Q: What does DFT-PBEsol give for Sn₃In₃Cd₂O₁₂ (space group R3) (substrate: SrTiO3(111))?
A: The epitaxial strain on SrTiO₃(111) (best simple match) is 0.50 %, the misfit strain for the best symmetry-preserving match to SrTiO₃(111) is 0.50 %, the epitaxial strain on SrTiO₃(111) (best simple symmetry-preserving lattice match) is 0.5 % and the minimum matching area on SrTiO₃(111) within 2% lattice mismatch is 26 Å².